formula; symmetry; system; theory; result
HfTe2; -; sheet; DFT (PBE); "mean nearest-neighbour (NN) spacing 2.897 angstrom; distance between the outermost atomic planes 3.539 angstrom; cell length a 3.974 angstrom; mean bond length between the Te site and its 3 nearest neighbours 2.897 angstrom"
Cd3In2O6; Cm; fixed Cd3Ga2O6 cell; DFT (PBEsol); "mean nearest-neighbour (NN) spacing 2.070 angstrom; avg. 1NN shell distance (In site) 2.086 angstrom"
Cu2SnPd; P-6m2; fixed Cu2SnBi cell; DFT (PBE); "mean nearest-neighbour (NN) spacing 2.661 angstrom; mean bond length between the Pd site and its 6 nearest neighbours 2.791 angstrom"
Ge3Sn; P-3m1; +1.6% biaxial strain in the (0001) plane, other dimensions held; DFT (PBEsol); "mean nearest-neighbour (NN) spacing 2.520 angstrom; distance from tin to the closest atom in its first coordination shell 2.618 angstrom; longest Sn–X distance (X = first-shell neighbor) 2.828 angstrom"
TaW; Cmmm; +2.4% equibiaxial strain in (001), other strain components zero; DFT (PBEsol); "mean nearest-neighbour (NN) spacing 2.790 angstrom; distance from tantalum to the closest atom in its first coordination shell 2.790 angstrom; longest Ta–X distance (X = first-shell neighbor) 2.855 angstrom"
NbRuO4; Cmmm; +1% biaxial strain in the (010) plane, other dimensions held; r2SCAN meta-GGA; "mean nearest-neighbour (NN) spacing 2.015 angstrom; distance from oxygen to the closest atom in its first coordination shell 2.003 angstrom; longest O–X distance (X = first-shell neighbor) 2.038 angstrom"
Hf2ZrGeO8; P2; on the lattice of Hf2TiGeO8; r2SCAN meta-GGA; "mean nearest-neighbour (NN) spacing 1.934 angstrom; mean bond length between the Zr site and its 6 nearest neighbours 2.059 angstrom"
AlTaO4; C2/m; -3.6% equibiaxial strain in (001), other strain components zero; DFT (PBEsol); "mean nearest-neighbour (NN) spacing 1.818 angstrom; distance from oxygen to the closest atom in its first coordination shell 1.774 angstrom; longest O–X distance (X = first-shell neighbor) 2.140 angstrom"